r2SCAN on HSE06 geometries predicts that a vacancy of Ga in wurtzite GaN in P63mc (charge -2, spin 1/2, about Cs symmetry, nucleus: Ga with 4 N at 1.85 to 1.98 Å, 3.86 Å from the atom with the most spin, mean of 2 alike) has a quadrupole coupling eQVzz/h of ⁶⁹Ga of -29.2 MHz and a net spin on the atom (in its Voronoi cell) of -0.001 electrons.